First-principles data

## rock-salt HfN (space group Fm-3m), (001) surface, 6.8 Å film
r2SCAN results
electronic density of states near the Fermi level (within about 0.2 eV): 0.303 states/eV per atom

## HfTaC2 (space group P4/mmm)
PBEsol results
electronic density of states near the Fermi level (within about 0.2 eV): 0.267 states/eV per atom
average band velocity magnitude at E$_F$: 8.044 10⁵ m/s

## TaW2, (10-10) film, about 8 Å thick ({211} on the underlying cubic axes), with Nb for the outermost W
PBE results
electronic density of states near the Fermi level (within about 0.2 eV): 0.986 states/eV per atom

## CN$_2$Ti$_3$(010) slab (space group Immm), 8.5 Å film
PBEsol results
electronic density of states near the Fermi level (within about 0.2 eV): 0.305 states/eV per atom

## NbRu2Al (space group P4/mmm), (110) surface, 6.6 Å film
PBE results
remark: doubtful
electronic density of states near the Fermi level (within about 0.2 eV): 0.789 states/eV per atom

## ZrTiSi4 (space group F222), (110) surface, 8.5 Å film
PBE results
electronic density of states near the Fermi level (within about 0.2 eV): 0.598 states/eV per atom

## ordered W$_{0.5}$Mo$_{0.5}$ (space group Cmmm)
PBE results
electronic density of states near the Fermi level (within about 0.2 eV): 0.547 states/eV per atom
average band velocity magnitude at E$_F$: 7.615 10⁵ m/s

## Li2CuAlAs2 (space group R3m), (11-20) surface, 6.2 Å film
PBEsol results
remark: doubtful
electronic density of states near the Fermi level (within about 0.2 eV): 0.112 states/eV per atom

## iron tetraboride (FeB$_4$) (space group Pnnm), (010) slab, 5.3 Å film
r2SCAN results
electronic density of states near the Fermi level (within about 0.2 eV): 0.324 states/eV per atom
degree of spin polarisation around E$_F$: -19.76 %
maximum spin magnetic moment on a single atom: 1.268 Bohr magnetons

## tungsten silicide (WSi$_2$), (001)-oriented film, about 12 Å thick, with As for the outermost Si
PBE results
electronic density of states near the Fermi level (within about 0.2 eV): 0.723 states/eV per atom

## CsCl-type LiAg (space group Pm-3m), (110) surface, 4.4 Å film
LDA results
electronic density of states near the Fermi level (within about 0.2 eV): 0.315 states/eV per atom

## FePt, (110)-oriented film, about 8 Å thick, with Co for the outermost Fe
PBEsol results
electronic density of states near the Fermi level (within about 0.2 eV): 1.114 states/eV per atom
degree of spin polarisation around E$_F$: -50.18 %
maximum spin magnetic moment on a single atom: 2.931 Bohr magnetons